First-principles data

When rhombohedral caesium germanium bromide (+2% equibiaxial strain in (0001)) is calculated with DFT (PBEsol), the calculated energy band gap is 1.50 eV. When ordered AlSe0.5S0.5 (Pmn21, no. 31) (under uniaxial strain of +0.5% in the [001] direction) is calculated with DFT (LDA), the calculated energy band gap is 1.64 eV. When N3Sc2Y (C2/m, no. 12) (+1.5% equibiaxial strain in (001)) is calculated with DFT (LDA), the calculated energy band gap is 0.00 eV. When ordered MgSn0.5Si0.5As2 (I-4, no. 82) (-3% equibiaxial strain in (110)) is calculated with hybrid DFT (HSE06), the calculated energy band gap is 1.81 eV. We ran DFT (PBEsol) on CdHgS2 (P-4m2) (+2% uniaxial strain along [110], other dimensions held) (remark: doubtful: the gap is so narrow that the bands may be crossed or inverted) and found that its calculated energy band gap is 0.14 eV. We ran B3LYP on BaZrPb2Se7 (Imma) and found that its calculated energy band gap is 0.84 eV. When W2S3Se (P3m1) is calculated with HSE06@PBE, the calculated energy band gap is 1.40 eV. When ordered InP0.5As0.25Sb0.25 (P-4m2, no. 115) (-0.75% equibiaxial strain in (001)) is calculated with hybrid DFT (HSE06), the calculated energy band gap is 0.42 eV.